DFT results

compound; case; theory; remark; core-level C 1s binding-energy shift (relative to C bonded to 3 H and C in gaseous EtCOOH) [eV]
dried amorphous SiO2, with strained, exposed Si and 1.4 free OH per nm²; C atom (bonded to 3 H and C) of intact adsorbed EtCOOH, coverage 0.69 per nm²; HSE06 ΔSCF on r2SCAN+rVV10 geometries; "not checked against measurements; one small patch, and a learned potential made the glass; the surface is metastable, as it has a lower form; at best metastable, as a reacted form is lower"; 0.47